DFT results

PBE0-D3(BJ)/SMD//B3LYP-D4 with no outer waters predicts that the aqueous conversion of [Hg(C2H8N2)(H2O)3]²⁺ (distorted square pyramidal, singlet, ligand bound by 2 amine N) to [Hg(C2H9N2)(OH)(H2O)]²⁺ (T-shaped, singlet, ligand bound by 1 amine N, protonated at amine N) (balanced by liquid water; ligand, in any protonation state: ethylenediamine) (remark: not checked against measurements) has a standard Gibbs free energy change at 25 °C of -24.3 kJ/mol. PBE0-D3(BJ)/SMD//B3LYP-D4 with no outer waters gives the aqueous conversion of [Ba(HPO4)(H2O)8] (capped square antiprismatic, singlet, ligand bound by 1 phosphoryl O, protonated at phosphoryl O) to [Ba(HPO4)(H2O)7] (dodecahedral, singlet, ligand bound by 1 phosphoryl O, protonated at phosphoryl O) (balanced by liquid water; ligand, in any protonation state: phosphate) (remark: not checked against measurements) a standard Gibbs free energy change at 25 °C of -8.7 kJ/mol. r²SCAN-D4/SMD//B3LYP-D4 with no outer waters gives the aqueous conversion of [TiOCl3(H2O)2]⁻ (distorted octahedral, singlet) to [TiOCl3]⁻ (tetrahedral, singlet) (H₂O(l) used to balance the equation) (remark: not checked against measurements) a standard Gibbs free energy change at 25 °C of 2.1 kJ/mol. r²SCAN-D4/SMD//B3LYP-D4 with no outer waters gives the aqueous conversion of [VO2(C4H4O6)(H2O)]⁻ (distorted trigonal bipyramidal, singlet, ligand bound by 1 alcohol O and 1 carboxyl O, protonated at alcohol O and carboxyl O) to [VO(C4H3O6)(OH)(H2O)]⁻ (octahedral, singlet, ligand bound by 1 alcohol O and 2 carboxyl O, protonated at alcohol O) (balanced by liquid water; ligand, in any protonation state: L-tartrate) (remark: not checked against measurements) a standard Gibbs free energy change at 25 °C of 0.6 kJ/mol. ωB97M-V/SMD//B3LYP-D4 with no outer waters gives the aqueous conversion of [Ga(HS)(H2O)5]²⁺ (octahedral, singlet) to [Ga(HS)(H2O)4]²⁺ (trigonal bipyramidal, singlet) (balanced by liquid water; ligand, in any protonation state: sulfide) (remark: not checked against measurements) a standard Gibbs free energy change at 25 °C of 19.5 kJ/mol. LC-ωPBE-D3(BJ)/SMD//B3LYP-D4 with no outer waters predicts that the aqueous conversion of [In(C3H5O3)(H2O)4]²⁺ (octahedral, singlet, ligand bound by 1 alcohol OH and 1 carboxyl O, protonated at coordinated alcohol O) to [In(C3H5O3)(H2O)5]²⁺ (pentagonal bipyramidal, singlet, ligand bound by 2 carboxyl O, protonated at alcohol O) (balanced by liquid water; ligand, in any protonation state: L-lactate) (remark: not checked against measurements) has a standard Gibbs free energy change at 25 °C of 8.4 kJ/mol. ωB97M-V/SMD//B3LYP-D4 with no outer waters gives the aqueous conversion of [WO2(C4H4O6)(OH)]⁻ (distorted octahedral, singlet, ligand bound by 1 alcohol O and 2 carboxyl O, protonated at alcohol O and carboxyl O) to [WO2(C4H4O6)(OH)]⁻ (trigonal bipyramidal, singlet, ligand bound by 1 alcohol O and 1 carboxyl O, protonated at alcohol O and carboxyl O) (ligand, in any protonation state: L-tartrate) (remark: not checked against measurements) a standard Gibbs free energy change at 25 °C of 1.5 kJ/mol. PBE0-D3(BJ)/SMD//B3LYP-D4 with no outer waters gives the aqueous conversion of [Hf(C2O4)(OH)3(H2O)]⁻ (distorted octahedral, singlet, ligand bound by 2 carboxyl O) to [Hf(C2O4)(OH)3]⁻ (trigonal bipyramidal, singlet, ligand bound by 2 carboxyl O) (balanced by liquid water; ligand, in any protonation state: oxalate) (remark: not checked against measurements) a standard Gibbs free energy change at 25 °C of 14.0 kJ/mol. LC-ωPBE-D3(BJ)/SMD//B3LYP-D4 with no outer waters predicts that the aqueous conversion of [Zn(CHO2)(H2O)5]⁺ (octahedral, singlet, ligand bound by 1 carboxyl O) to [Zn(CHO2)(H2O)3]⁺ (trigonal bipyramidal, singlet, ligand bound by 2 carboxyl O) (balanced by liquid water; ligand, in any protonation state: formate) (remark: not checked against measurements) has a standard Gibbs free energy change at 25 °C of 2.6 kJ/mol. LC-ωPBE-D3(BJ)/SMD//B3LYP-D4 with no outer waters gives the aqueous conversion of [Ga(C6H6O7)(H2O)4]⁺ (octahedral, singlet, ligand bound by 1 alcohol O and 1 carboxyl O, protonated at carboxyl O ×2) to [Ga(C6H6O7)(H2O)3]⁺ (octahedral, singlet, ligand bound by 1 alcohol OH and 2 carboxyl O, protonated at carboxyl O and coordinated alcohol O) (balanced by liquid water; ligand, in any protonation state: citrate) (remark: not checked against measurements) a standard Gibbs free energy change at 25 °C of -4.4 kJ/mol. ωB97M-V/SMD//B3LYP-D4 with no outer waters gives the aqueous conversion of [Zn(C2H8N2)(H2O)4]²⁺ (octahedral, singlet, ligand bound by 2 amine N) to [Zn(C2H8N2)(H2O)3]²⁺ (trigonal bipyramidal, singlet, ligand bound by 2 amine N) (balanced by liquid water; ligand, in any protonation state: ethylenediamine) (remark: not checked against measurements) a standard Gibbs free energy change at 25 °C of 3.8 kJ/mol. r²SCAN-D4/SMD//B3LYP-D4 with no outer waters gives the aqueous conversion of [Sb(SO4)(OH)(H2O)2] (seesaw, singlet, ligand bound by 1 sulfuryl O) to [Sb(SO4)(OH)(H2O)] (seesaw, singlet, ligand bound by 2 sulfuryl O) (balanced by liquid water; ligand, in any protonation state: sulfate) (remark: not checked against measurements) a standard Gibbs free energy change at 25 °C of -1.0 kJ/mol. r²SCAN-D4/SMD//B3LYP-D4 with no outer waters predicts that the aqueous conversion of [Hf(SO4)(OH)2(H2O)3] (distorted octahedral, singlet, ligand bound by 1 sulfuryl O) to [Hf(SO4)(OH)2(H2O)4] (dodecahedral, singlet, ligand bound by 2 sulfuryl O) (balanced by liquid water; ligand, in any protonation state: sulfate) (remark: not checked against measurements) has a standard Gibbs free energy change at 25 °C of 14.0 kJ/mol. r²SCAN-D4/SMD//B3LYP-D4 with no outer waters gives the aqueous conversion of [Bi(NH3)4(H2O)4]³⁺ (distorted dodecahedral, singlet) to [Bi(NH3)4(H2O)3]³⁺ (pentagonal bipyramidal, singlet) (balanced by liquid water) (remark: not checked against measurements) a standard Gibbs free energy change at 25 °C of -0.3 kJ/mol. ωB97M-V/SMD//B3LYP-D4 with no outer waters predicts that the aqueous conversion of [WO2(C3H2O4)(OH)(H2O)]⁻ (distorted octahedral, singlet, ligand bound by 2 carboxyl O) to [WO2(C3H3O4)(OH)2(H2O)]⁻ (octahedral, singlet, ligand bound by 1 carboxyl O, protonated at carboxyl O) (balanced by liquid water; ligand, in any protonation state: malonate) (remark: not checked against measurements) has a standard Gibbs free energy change at 25 °C of 16.1 kJ/mol. LC-ωPBE-D3(BJ)/SMD//B3LYP-D4 with no outer waters predicts that the aqueous conversion of [In(C2H3N3)(OH)(H2O)4]²⁺ (octahedral, singlet, ligand bound by 1 ring N, protonated at ring N) to [In(C2H3N3)(OH)(H2O)5]²⁺ (pentagonal bipyramidal, singlet, ligand bound by 1 ring N, protonated at ring N) (balanced by liquid water; ligand, in any protonation state: 1,2,3-triazole) (remark: not checked against measurements) has a standard Gibbs free energy change at 25 °C of 24.8 kJ/mol. LC-ωPBE-D3(BJ)/SMD//B3LYP-D4 with no outer waters gives the aqueous conversion of [FeCl2(OH)(H2O)2] (distorted trigonal bipyramidal, sextet) to [FeCl2(OH)(H2O)] (tetrahedral, sextet) (H₂O(l) used to balance the equation) (remark: not checked against measurements) a standard Gibbs free energy change at 25 °C of -5.4 kJ/mol. r²SCAN-D4/SMD//B3LYP-D4 with no outer waters predicts that the aqueous conversion of [Zr(CH3O3S)(OH)3(H2O)2] (distorted octahedral, singlet, ligand bound by 1 sulfuryl O) to [Zr(CH3O3S)(OH)3(H2O)] (trigonal bipyramidal, singlet, ligand bound by 1 sulfuryl O) (balanced by liquid water; ligand, in any protonation state: methanesulfonate) (remark: not checked against measurements) has a standard Gibbs free energy change at 25 °C of 22.7 kJ/mol. r²SCAN-D4/SMD//B3LYP-D4 with no outer waters predicts that the aqueous conversion of [Zn(C2H4N4)(H2O)5]²⁺ (octahedral, singlet, ligand bound by 1 ring N, protonated at ring N) to [Zn(C2H4N4)(H2O)4]²⁺ (trigonal bipyramidal, singlet, ligand bound by 1 ring N, protonated at ring N) (balanced by liquid water; ligand, in any protonation state: 3-amino-1,2,4-triazole) (remark: not checked against measurements) has a standard Gibbs free energy change at 25 °C of 10.2 kJ/mol. ωB97M-V/SMD//B3LYP-D4 with no outer waters gives the aqueous conversion of [Zn(C2H3N)(H2O)5]²⁺ (octahedral, singlet, ligand bound by 1 N) to [Zn(C2H3N)(H2O)4]²⁺ (trigonal bipyramidal, singlet, ligand bound by 1 N) (balanced by liquid water; ligand, in any protonation state: acetonitrile) (remark: not checked against measurements) a standard Gibbs free energy change at 25 °C of 14.8 kJ/mol. ωB97M-V/SMD//B3LYP-D4 with no outer waters predicts that the aqueous conversion of [WOCl2(OH)(H2O)2] (distorted octahedral, doublet) to [WOCl2(OH)(H2O)] (square pyramidal, doublet) (H₂O(l) used to balance the equation) (remark: not checked against measurements) has a standard Gibbs free energy change at 25 °C of 20.4 kJ/mol. ωB97M-V/SMD//B3LYP-D4 with no outer waters predicts that the aqueous conversion of [Cu(NH2OH)(OH)(H2O)3]⁺ (square pyramidal, doublet, ligand bound by 1 amine N, protonated at O on N) to [Cu(NH2OH)(OH)(H2O)2]⁺ (square planar, doublet, ligand bound by 1 amine N, protonated at O on N) (balanced by liquid water; ligand, in any protonation state: hydroxylamine) (remark: not checked against measurements) has a standard Gibbs free energy change at 25 °C of 9.7 kJ/mol. PBE0-D3(BJ)/SMD//B3LYP-D4 with no outer waters predicts that the aqueous conversion of [Fe(C2H3N3)(H2O)5]³⁺ (octahedral, sextet, ligand bound by 1 ring N, protonated at ring N) to [Fe(C2H4N3)(OH)(H2O)4]³⁺ (octahedral, sextet, ligand bound by 1 ring N, protonated at ring N ×2) (balanced by liquid water; ligand, in any protonation state: 1,2,4-triazole) (remark: not checked against measurements) has a standard Gibbs free energy change at 25 °C of 10.8 kJ/mol. LC-ωPBE-D3(BJ)/SMD//B3LYP-D4 with no outer waters predicts that the aqueous conversion of [Sr(OH)2(H2O)6] (distorted square antiprismatic, singlet) to [Sr(OH)2(H2O)5] (capped trigonal prismatic, singlet) (H₂O(l) used to balance the equation) (remark: not checked against measurements) has a standard Gibbs free energy change at 25 °C of -2.0 kJ/mol. ωB97M-V/SMD//B3LYP-D4 with no outer waters predicts that the aqueous conversion of [NbO(C2H3O2)(OH)2(H2O)] (distorted octahedral, singlet, ligand bound by 2 carboxyl O) to [NbO(C2H3O2)(OH)2] (square pyramidal, singlet, ligand bound by 2 carboxyl O) (balanced by liquid water; ligand, in any protonation state: acetate) (remark: not checked against measurements) has a standard Gibbs free energy change at 25 °C of 12.6 kJ/mol. r²SCAN-D4/SMD//B3LYP-D4 with no outer waters gives the aqueous conversion of [Bi(H3SiO4)(H2O)7]²⁺ (dodecahedral, singlet, ligand bound by 1 O, protonated at O ×3) to [Bi(H3SiO4)(H2O)6]²⁺ (pentagonal bipyramidal, singlet, ligand bound by 1 O, protonated at O ×3) (balanced by liquid water; ligand, in any protonation state: silicate) (remark: not checked against measurements) a standard Gibbs free energy change at 25 °C of 6.8 kJ/mol. ωB97M-V/SMD//B3LYP-D4 with 12 explicit outer waters and a learned potential's vibrations predicts that the aqueous conversion of [Ta(C2H4NO2)(OH)4] (octahedral, singlet, ligand bound by 1 O on N and 1 carbonyl O, protonated at amide N) to [TaO(C2H4NO2)(OH)2(H2O)] (octahedral, singlet, ligand bound by 1 O on N and 1 carbonyl O, protonated at amide N) (balanced by liquid water; ligand, in any protonation state: acetohydroxamate) (remark: not checked against measurements; unsure by about 10 kJ/mol) has a standard Gibbs free energy change at 25 °C of 12.0 kJ/mol. LC-ωPBE-D3(BJ)/SMD//B3LYP-D4 with no outer waters predicts that the aqueous conversion of [Sc(OH)4(H2O)2]⁻ (distorted octahedral, singlet) to [Sc(OH)4(H2O)]⁻ (trigonal bipyramidal, singlet) (H₂O(l) used to balance the equation) (remark: not checked against measurements) has a standard Gibbs free energy change at 25 °C of -18.8 kJ/mol. LC-ωPBE-D3(BJ)/SMD//B3LYP-D4 with no outer waters gives the aqueous conversion of [Zn(H2PO2)(H2O)5]⁺ (octahedral, singlet, ligand bound by 1 O) to [Zn(H2PO2)(H2O)4]⁺ (trigonal bipyramidal, singlet, ligand bound by 1 O) (balanced by liquid water; ligand, in any protonation state: hypophosphite) (remark: not checked against measurements) a standard Gibbs free energy change at 25 °C of 3.2 kJ/mol. r²SCAN-D4/SMD//B3LYP-D4 with no outer waters gives the aqueous conversion of [Zn(C2H7NO)(H2O)4]²⁺ (octahedral, singlet, ligand bound by 1 alcohol OH and 1 amine N, protonated at coordinated alcohol O) to [Zn(C2H7NO)(H2O)3]²⁺ (trigonal bipyramidal, singlet, ligand bound by 1 alcohol OH and 1 amine N, protonated at coordinated alcohol O) (balanced by liquid water; ligand, in any protonation state: ethanolamine) (remark: not checked against measurements) a standard Gibbs free energy change at 25 °C of 12.2 kJ/mol. PBE0-D3(BJ)/SMD//B3LYP-D4 with no outer waters predicts that the aqueous conversion of [Y(H3SiO4)(H2O)7]²⁺ (dodecahedral, singlet, ligand bound by 1 O, protonated at O ×3) to [Y(H3SiO4)(H2O)8]²⁺ (tricapped trigonal prismatic, singlet, ligand bound by 1 O, protonated at O ×3) (balanced by liquid water; ligand, in any protonation state: silicate) (remark: not checked against measurements) has a standard Gibbs free energy change at 25 °C of 31.5 kJ/mol. LC-ωPBE-D3(BJ)/SMD//B3LYP-D4 with no outer waters gives the aqueous conversion of [SnCl(OH)4(H2O)]⁻ (octahedral, singlet) to [SnCl(OH)4]⁻ (trigonal bipyramidal, singlet) (balanced by liquid water) (remark: not checked against measurements) a standard Gibbs free energy change at 25 °C of -10.5 kJ/mol.